First-principles data

a ZrSSe monolayer (Se-Zr-S from the bottom) on ZrSe2, the upper layer displaced by 5/12 of the long diagonal of the cell relative to AbC CaB stacking (sites lettered from the bottom, anions in capitals, strained to a common lattice, AbC AbC is at 1/3) was studied in r2SCAN+rVV10 (remark: not checked against measurements), where its energy difference ΔE from the AbC AbC configuration equals 13.16 meV per unit cell, its interlayer spacing d (between the facing atomic planes) equals 3.154 Å and its potential step (top vacuum minus bottom vacuum) equals 82.7 mV.
a parallel bilayer of CdI2-type ZnCl2 on HfS2 with its upper layer shifted 5/12 of the cell's long diagonal from AbC CaB stacking (sites lettered from the bottom, anions in capitals, strained to a common lattice, AbC AbC is at 1/3) was studied in r2SCAN+rVV10 (remark: not checked against measurements), where its energy difference ΔE from the AbC AbC configuration equals 7.64 meV per unit cell, its interlayer spacing d (between the facing atomic planes) equals 3.131 Å and its potential step (top vacuum minus bottom vacuum) equals 75.2 mV.
Within HSE06-D3(BJ) on r2SCAN+rVV10 geometries, a bilayer of HfSSe (S-Hf-Se from the bottom) on SnS2 midway between AbC AbC and AbC BcA stacking (sites lettered from the bottom, anions in capitals, strained to a common lattice) (remark: not checked against measurements; sensitive to the layer spacing, which this method didn't relax) is found to have an energy difference ΔE from the AbC AbC configuration of 30.73 meV per unit cell.
Within r2SCAN+rVV10, a parallel bilayer of CdI2-type ZnBr2 on ZrSe2 with its upper layer shifted 5/12 of the cell's long diagonal from AbC CaB stacking (sites lettered from the bottom, anions in capitals, strained to a common lattice, AbC AbC is at 1/3) (remark: not checked against measurements) is found to have an energy difference ΔE from the AbC AbC configuration of 8.67 meV per unit cell, an interlayer spacing d (between the facing atomic planes) of 3.254 Å and a potential step (top vacuum minus bottom vacuum) of 103.2 mV.
Within r2SCAN+rVV10, a parallel bilayer of MgBr2 on ZrSe2 in AbC CaB stacking (sites lettered from the bottom, anions in capitals, strained to a common lattice) (remark: not checked against measurements) is found to have an energy difference ΔE from the AbC AbC configuration of 63.08 meV per unit cell, an interlayer spacing d (between the facing atomic planes) of 3.823 Å and a potential step (top vacuum minus bottom vacuum) of 100.2 mV.
HfSSe(Se-Hf-S)/ZrS2 in AbC BcA stacking, HfSSe on top and its atoms listed from the bottom (sites lettered from the bottom, anions in capitals, strained to a common lattice) was studied in r2SCAN+rVV10 (remark: not checked against measurements), where its energy difference ΔE from the AbC AbC configuration equals 22.17 meV per unit cell, its interlayer spacing d (between the facing atomic planes) equals 3.203 Å, its potential step (top vacuum minus bottom vacuum) equals 84.2 mV, its frequency of the shearing vibration between rigid layers equals 11.6 cm⁻¹, its rigid-layer breathing mode frequency equals 32.8 cm⁻¹ and its Δne transferred from the lower to the upper layer equals -1.08 ×10¹² cm⁻².
Within rev-vdW-DF2, ZrSSe(S-Zr-Se)/SnSe2 in AbC BcA stacking, ZrSSe on top and its atoms listed from the bottom (sites lettered from the bottom, anions in capitals, strained to a common lattice) (remark: not checked against measurements; sensitive to the choice of valence shells) is found to have an energy difference ΔE from the AbC AbC configuration of 19.36 meV per unit cell and an interlayer spacing d (between the facing atomic planes) of 3.087 Å.
a bilayer of SnSSe (Se-Sn-S from the bottom) on SnSSe (S-Sn-Se from the bottom) with its upper layer shifted 5/6 of the cell's long diagonal from AbC CaB stacking (sites lettered from the bottom, anions in capitals, AbC AbC is at 1/3) was studied in r2SCAN+rVV10 (remark: not checked against measurements), where its energy difference ΔE from the AbC AbC configuration equals 50.54 meV per unit cell and its interlayer spacing d (between the facing atomic planes) equals 3.613 Å.